An interstitial silver atom in orthorhombic Cd9Te7Se2 (No. 36) was studied in r²SCAN+rVV10, where its change in cell volume induced by one extra silver atom equals 16.2 Å3 and its net cell magnetic moment change ΔM for one added Ag atom equals 0.00 μ_B. Within r²SCAN+rVV10, an interstitial silver atom in cubic Cd3BeTe4 (No. 215) is found to have a change in cell volume induced by one extra silver atom of 18.1 Å3 and a net cell magnetic moment change ΔM for one added Ag atom of 0.00 μ_B. An interstitial silver atom in defect chalcopyrite HgIn2Te4 (No. 82) was studied in r²SCAN+rVV10, where its change in cell volume induced by one extra silver atom equals 35.0 Å3 and its net cell magnetic moment change ΔM for one added Ag atom equals 0.00 μ_B. Within r²SCAN+rVV10, an interstitial silver atom in tetragonal Zn4GaSbSe8 (No. 81) is found to have a change in cell volume induced by one extra silver atom of 32.5 Å3 and a net cell magnetic moment change ΔM for one added Ag atom of 0.00 μ_B. Within r²SCAN, an interstitial silver atom in monoclinic Mg9In2N8 (No. 5) is found to have a change in cell volume induced by one extra silver atom of 10.8 Å3 and a net cell magnetic moment change ΔM for one added Ag atom of 0.00 μ_B. An interstitial silver atom in tetragonal Li3VSe4 (No. 121) was studied in r²SCAN+rVV10 (remark: with one Li atom pushed out of its site), where its change in cell volume induced by one extra silver atom equals 14.4 Å3. An interstitial silver atom in tetragonal Na3VSe4 (No. 114) was studied in r²SCAN+rVV10, where its change in cell volume induced by one extra silver atom equals 30.7 Å3 and its net cell magnetic moment change ΔM for one added Ag atom equals 1 μ_B. Within r²SCAN+rVV10, an interstitial silver atom in tetragonal K2HgSnS4 (No. 121) is found to have a change in cell volume induced by one extra silver atom of 33.6 Å3. Within r²SCAN+rVV10, interstitial Ag in MgCdSe2 (P-4m2) (remark: in a cell of 12 atoms) is found to have a change in cell volume induced by one extra silver atom of 18.7 Å3. An interstitial silver atom in tetragonal ordered In2Se1.5S1.5 (No. 119) was studied in r²SCAN+rVV10, where its change in cell volume induced by one extra silver atom equals 3.5 Å3 and its net cell magnetic moment change ΔM for one added Ag atom equals 0.00 μ_B. An interstitial silver atom in orthorhombic GaTiF7 (No. 74) was studied in r²SCAN, where its change in cell volume induced by one extra silver atom equals 45.5 Å3 and its net cell magnetic moment change ΔM for one added Ag atom equals 1 μ_B.